DFT results

Within r²SCAN+rVV10, PdPtBr6 (P-31m) is found to have an electron effective mass in the ab plane of 9.7 m0 and an electron effective mass along [001] of 2.7 m0.

Within r2SCAN, Eu2(SO4)3 (R-3c) is found to have an electron effective mass in the ab plane of 15 m0 and an electron effective mass along [001] of 21 m0.

CsPbLaO3 (P21/m) was studied in r²SCAN+rVV10, where its electron effective mass along [010] equals 0.40 m0, its electron effective mass at 13° from c* equals 0.71 m0 and its electron effective mass at 13° from the a axis equals 1.8 m0.

ZrNbO4 (Cmmm) was studied in r2SCAN, where its electron effective mass along [010] equals 0.65 m0, its electron effective mass along [001] equals 1.4 m0 and its electron m* (∥ a) equals 1.6 m0.

Zn3GeF8 (Cm) was studied in r2SCAN, where its electron effective mass along [010] equals 0.75 m0, its electron effective mass at 8° from the a axis equals 0.92 m0 and its electron effective mass at 8° from c* equals 4.6 m0.

K3Ce3NpS8 (R-3m) was studied in r²SCAN+rVV10, where its electron effective mass in the ab plane equals 5.2 m0.

Within r²SCAN+rVV10, LiTl2GaI4 (P2/m) is found to have an effective mass of electrons at an angle of 5° to [101] of 0.25 m0, an electron effective mass along [010] of 0.34 m0 and an effective mass of electrons at an angle of 7° to [10−1] of 0.47 m0.

Within r²SCAN+rVV10, Na2CeAcS4 (P2/m) is found to have an electron effective mass along [010] of 6.7 m0, an effective mass of electrons at an angle of 6° to [10−1] of 10 m0 and an effective mass of electrons at an angle of 9° to [101] of 18 m0.